monoclinic hafnium oxide in P2_1/c, C–H complex (C_{O}–H_{i}), O site in a shell of 3 Hf, mean radius 2.08 Å, charge states +3 and +2 with net moments of 0 μB and 1 μB respectively, the +3 state being metastable by DD-r2SCAN (remark: it has rearranged away from the named sites; one charge is never the lowest (negative U); such values missed their lab check) => Franck–Condon shift d_FC in charge state +3, from the geometry of charge state +2 2.15 eV
beta-Si3N4 in P63/m, Sb on Si's site, net spin 1 μB at charge 0 and 0 μB at charge -1, in a metastable form at charge 0 by HISS (remark: it has rearranged away from the named sites; one charge is never the lowest (negative U); such values missed their lab check) => Franck–Condon shift d_FC in charge state 0, from the geometry of charge state -1 0.99 eV, Huang–Rhys factor S for relaxation in charge state 0 from the geometry of charge state -1 13, effective phonon energy at charge 0, 0/-1 configuration coordinate 71 meV, Franck–Condon shift d_FC in charge state -1, from the geometry of charge state 0 1.04 eV, Huang–Rhys factor S for relaxation in charge state -1 from the geometry of charge state 0 12, effective phonon energy at charge -1, 0/-1 configuration coordinate 79 meV
α-quartz silica, B–vacancy complex (B_{Si}–V_{O}), net spin moment: 0 μB for charge +1, 1 μB for charge 0, metastable defect configuration for charge 0 by HSE06 (remark: from an extrapolated curve; such values missed their lab check) => Franck–Condon shift d_FC in charge state 0, from the geometry of charge state +1 3.26 eV